Simulation summary

| Crystal | Symmetry | System | Theory | Density of states within about 0.2 eV of the Fermi level [states/eV per atom] |
|---|---|---|---|---|
| YAuSi | P-62m | (10-10) facet, 18.0 Å film | r2SCAN | 0.233 |